DFT results

PET-OMat-S (machine-learned potential) predicts that Mg4PdRh (space group Cmmm) has a formation energy from the elements of -0.46 eV atom⁻¹.
hybrid DFT (HSE06) gives scheelite-type ScVO4 (space group I41/a) (+1% biaxial strain in the (001) plane) an out-of-plane strain normal to (001) of -0.944 %.
DFT-PBEsol predicts that Sc5C (space group R-3m) has a volume per atom of 20.7 Å3/atom.
rev-vdW-DF2 gives rhombohedral AlCl3 (space group R-3) an elastic constant C33 of 29.04 GPa, an elastic constant C44 of 5.64 GPa and a Poisson's ratio νH in the Hill approximation of 0.255.
HSE06+D3(BJ) gives rhombohedral MgLaGeI (space group R-3m) a calculated energy band gap of 1.29 eV.
rigid-ion Morse (force field) predicts that rhombohedral ZrAl2BaO6 (space group R32) has a softest optical mode frequency at q = 0 (negative if unstable) of -228.5 cm-1.
DFT-PBEsol predicts that monoclinic Ga2MgSr2As4 (space group C2/m) has a volume per atom of 23.3 Å3/atom.
AM05 gives rhombohedral Cr3Cu2SbSe8 (space group R-3m) (120° spin configuration) a maximum atom-resolved spin moment of 2.907 Bohr magnetons and a ΔE relative to the FM-initialised state of 68.06 meV per Cr atom.
PET-OMAD-S (machine-learned potential) predicts that tetragonal Bi2CdSrRb2 (space group P-4m2) has an elastic constant C44 of 6.94 GPa, a Poisson's ratio νH in the Hill approximation of 0.268, a vL (polycrystal) of 2.285 km s⁻¹, an isotropic aggregate VS of 1.287 km s⁻¹ and a Debye temperature from elastic constants of 125.2 K.
hybrid DFT (HSE06) predicts that triclinic ZrTeSe (space group P1) (P1 ordered phase, 54% dissimilar pairs) has an average DOS within approximately ±0.4 eV of the Fermi level of 0.249 states/eV per atom.
hybrid DFT (HSE06) gives perovskite MnTlF3 (+2% axial strain along [001] at fixed cross-section) a calculated energy band gap of 4.32 eV.
DFT (LDA) predicts that trigonal Sn3HfSSe7 (space group P3m1) has a harmonic mean of the directional hole effective masses of 0.243 mₑ.